First-principles data

Calculations on ordered Sn0.5Ge0.5 (space group P-3m1) with r²SCAN yield a density of states within about 0.4 eV of the Fermi energy of 0.053 states/eV per atom.
Calculations on H substituting for N (next to 3 Hf and 3 Zr) in HfZr2CN2 (space group P3m1) (1 in 8) with SCAN yield a density of states within about 0.4 eV of the Fermi energy of 0.278 states/eV per atom.
Calculations on a neutral Al-on-Ga antisite defect in Zr4GaAlC2 (space group P-6m2) (32 atoms per supercell) with PBE yield a density of states within about 0.4 eV of the Fermi energy of 0.392 states/eV per atom.
Calculations on a neutral B interstitial defect in WC-type NbN (space group P-6m2) (36-atom supercell at -0.8% (0001) epitaxial strain) with PBE (remark: doubtful) yield a density of states within about 0.4 eV of the Fermi energy of 0.206 states/eV per atom.
Calculations on Ni replacing Pt in Pt2Si (space group Fmmm) (biaxial ε_∥ = +1.2% on (110), doping level 1/16) with PBE yield a density of states within about 0.4 eV of the Fermi energy of 0.297 states/eV per atom.
With PBEsol, we obtain for a neutral Ni-on-Al antisite defect in B2 NiAl (space group Pm-3m) (32 atoms per supercell) a density of states within about 0.4 eV of the Fermi energy of 0.475 states/eV per atom.
Calculations on a neutral vacant Sr site (next to 12 Sr) in ordered Ba0.2Sr0.8 (space group R-3m) (35 atoms per supercell) with optB88-vdW yield a density of states within about 0.4 eV of the Fermi energy of 1.299 states/eV per atom.
Calculations on a neutral Ru vacancy in TiRuO4 (space group P-421m) (24-atom cell) with revTPSS (remark: doubtful: the average over energy may be far from the value at the Fermi level itself, and can even change the other way) yield a density of states within about 0.4 eV of the Fermi energy of 0.493 states/eV per atom.